When vanadium on the C site in 4H-silicon carbide (P6₃mc) (4H polytype, quasi-cubic (k) C site, charge +3, V relaxed off the site, like an interstitial beside a vacancy, no free-carrier scattering, 1e20 defects/cm³) is calculated with r2SCAN + T-matrix and Boltzmann transport (remark: this method missed its lab check on dopants that give free carriers; the defect's scattering is probably a little low), the mean phonon-defect scattering rate from the force-constant change alone (2 THz) is 0.53 ns⁻¹, the mean phonon-defect scattering rate from the force-constant change alone (3 THz) is 3.9 ns⁻¹, the mean phonon-defect scattering rate from the force-constant change alone (4 THz) is 26 ns⁻¹, the mean phonon-defect scattering rate from the force-constant change alone (6 THz) is 150 ns⁻¹, the mean phonon-defect scattering rate from the force-constant change alone (8 THz) is 180 ns⁻¹ and the mean phonon-defect scattering rate from the force-constant change alone (12 THz) is 230 ns⁻¹.